DFT results

Compound; Space group; Functional; Density [g/cm³]; Energy above competing phases [meV/atom]
F1 Li1 O2 V1; Cc, monoclinic; r²SCAN+U+rVV10; 3.79; 99